{"compound": "B3 beryllium selenide", "system": "Se-site Te, 1 of 27 replaced", "method": "SevenNet-l3i5 (machine-learned potential)", "substitution energy E_sub [eV]": 1.0}
{"compound": "rhombohedral InGaAl2O6", "space_group": "#146", "system": "Ga-site Zn, 1 of 4 replaced", "method": "GGA-PBE", "substitution energy E_sub [eV]": 2.8}
{"compound": "trigonal Sn2Ge3Si3", "space_group": "#156", "system": "Ge-site Ga (site 3 of 3), 1 of 12 replaced", "method": "PBE+rVV10L", "remark": "doubtful: it includes the strain energy of another functional's geometry", "substitution energy E_sub [eV]": 0.1}
{"compound": "fluorite-type CoSi2", "space_group": "Fm-3m", "system": "Zn substituting for Co, 1 in 8", "method": "WC", "remark": "doubtful: it includes the strain energy of another functional's geometry", "substitution energy E_sub [eV]": 2.4}
{"compound": "CsCl-type ruthenium monosilicide", "system": "Si-site P, 1 of 16 replaced", "method": "GGA-PBEsol", "substitution energy E_sub [eV]": 0.9}
{"compound": "MgZnSe2", "space_group": "P3m1", "system": "In substituting for Zn, 1 in 9", "method": "r2SCAN+D3(BJ)-ATM", "remark": "doubtful: it includes the strain energy of another functional's geometry", "substitution energy E_sub [eV]": 1.3}
{"compound": "monoclinic Y3In2Al2GaN8", "space_group": "#8", "system": "Y-site Zr (site 3 of 3), 1 of 6 replaced", "method": "PET-MAD-S 1.6+D3(BJ) (machine-learned potential)", "substitution energy E_sub [eV]": -0.6}
{"compound": "trigonal WMoSe3Te", "space_group": "#156", "system": "W-site Fe, 1 of 4 replaced", "method": "rev-vdW-DF2", "substitution energy E_sub [eV]": 1.3}
{"compound": "monoclinic Pt2SSe2Te", "space_group": "#6", "system": "Se-site As (site 1 of 2), 1 of 8 replaced", "method": "GGA-PBE", "remark": "doubtful: it includes the strain energy of another functional's geometry", "substitution energy E_sub [eV]": 0.3}
{"compound": "monoclinic Pt2Pd2GeSi", "space_group": "#8", "system": "Si-site Sb (next to 4 Pd and 4 Pt), 1 of 6 replaced", "method": "GGA-PBEsol", "substitution energy E_sub [eV]": 1.7}
{"compound": "orthorhombic WMo3Se8", "space_group": "#25", "system": "Mo-site Fe (site 2 of 3), 1 of 6 replaced", "method": "GGA-PBE", "remark": "doubtful: it includes the strain energy of another functional's geometry", "substitution energy E_sub [eV]": 2.3}
{"compound": "trigonal WTaSe2Te2", "space_group": "#156", "system": "Se-site Cl (next to 3 W), 1 of 8 replaced", "method": "DFT-LDA", "remark": "doubtful: it includes the strain energy of another functional's geometry", "substitution energy E_sub [eV]": 0.1}
{"compound": "SnMoSe4", "space_group": "P-6m2", "system": "As substituting for Se (next to 3 Mo), 1 in 16", "method": "PET-OMat-S (machine-learned potential)", "remark": "doubtful: it includes the strain energy of another functional's geometry", "substitution energy E_sub [eV]": 1.2}
{"compound": "triclinic GeSi6", "space_group": "#1", "system": "Ge-site Sn (site 1 of 2), 1 of 4 replaced", "method": "GGA-PBEsol", "substitution energy E_sub [eV]": 0.4}
{"compound": "hexagonal LaCuSi", "space_group": "#194", "system": "Si-site As, 1 of 8 replaced", "method": "GGA-PBEsol", "substitution energy E_sub [eV]": -1.2}
{"compound": "Pt4Ni4Ge3Si5", "space_group": "Pm", "system": "Cu substituting for Ni (next to 4 Pt and 6 Si), 1 in 8", "method": "MACE-MPA-0 (machine-learned potential)", "substitution energy E_sub [eV]": 1.1}
{"compound": "hexagonal NbMoSe4", "space_group": "#187", "system": "Se-site As (next to 3 Nb), 1 of 16 replaced", "method": "PBE+D3(BJ)", "substitution energy E_sub [eV]": 1.6}
{"compound": "2H-calcium digermanide", "system": "Ge-site Zn (site 2 of 2), 1 of 16 replaced", "method": "PET-OMat-S (machine-learned potential)", "substitution energy E_sub [eV]": 0.7}
{"compound": "monoclinic Pt3Zn3Ge2", "space_group": "#6", "system": "Zn-site In (next to 5 Pt and 1 Zn), 1 of 12 replaced", "method": "r²SCAN", "remark": "doubtful: it includes the strain energy of another functional's geometry", "substitution energy E_sub [eV]": -0.3}
{"compound": "trigonal ZrSnTe4", "space_group": "#164", "system": "Sn-site Al, 1 of 4 replaced", "method": "rVV10", "substitution energy E_sub [eV]": -0.6}
{"compound": "NbWSe4", "space_group": "P-6m2", "system": "As substituting for Se (next to 3 Nb), 1 in 16", "method": "rVV10", "substitution energy E_sub [eV]": 1.6}
{"compound": "wurtzite boron nitride", "system": "N-site S, 1 of 18 replaced", "method": "GGA-PBE", "substitution energy E_sub [eV]": 8.2}
{"compound": "trigonal Hf6CN5", "space_group": "#164", "system": "N-site O (site 1 of 3), 1 of 15 replaced", "method": "GGA-PBEsol", "remark": "doubtful: it includes the strain energy of another functional's geometry", "substitution energy E_sub [eV]": -0.9}
{"compound": "Bi3SbTe6", "space_group": "R3m", "system": "Hf substituting for Bi (site 2 of 3), 1 in 12", "method": "DFT-LDA", "remark": "doubtful: it includes the strain energy of another functional's geometry", "substitution energy E_sub [eV]": -0.9}